r²SCAN+U run on K2UBr2Cl4 in #12 finished: calculated minimum direct energy gap = 1.77 eV, calculated E_g (with SOC) = 1.60 eV
DFT-HSE06 run on Cs2MoC2O4S5 in Pna21 finished: calculated minimum direct energy gap = 2.45 eV, calculated E_g (with SOC) = 2.44 eV
DFT-HSE06 run on EuUI6 in C2/c finished: calculated minimum direct energy gap = 1.37 eV
DFT-HSE06 run on CsRb3Bi2O5 in Cm finished: calculated minimum direct energy gap = 4.02 eV, calculated E_g (with SOC) = 3.90 eV, calculated smallest same-k valence-to-conduction gap with SOC = 3.92 eV
DFT-HSE06 run on Cu3TaSe3S in #160 finished: calculated minimum direct energy gap = 3.10 eV, calculated E_g (with SOC) = 2.47 eV, calculated smallest same-k valence-to-conduction gap with SOC = 3.08 eV
DFT-HSE06 run on K3Ca2PtO6 in #12 finished: calculated minimum direct energy gap = 1.04 eV
DFT-HSE06 run on NaInF3 in #12 finished: calculated minimum direct energy gap = 4.59 eV, calculated E_g (with SOC) = 3.42 eV
DFT-HSE06 run on Ra2CuV2F12 in P1 finished: calculated minimum direct energy gap = 3.36 eV, calculated E_g (with SOC) = 3.36 eV
DFT-HSE06 run on C14H12Br2N8O4Pd in P-1 finished: calculated minimum direct energy gap = 2.72 eV, calculated E_g (with SOC) = 2.66 eV
DFT-r2SCAN run on Ag6OF4 in #9 finished: calculated minimum direct energy gap = 0.43 eV
DFT-HSE06 run on C18H24CuN2O16S2 in P-1 finished: calculated minimum direct energy gap = 4.22 eV
DFT-HSE06 run on Na2MgNpS4 in #10 finished: calculated minimum direct energy gap = 2.72 eV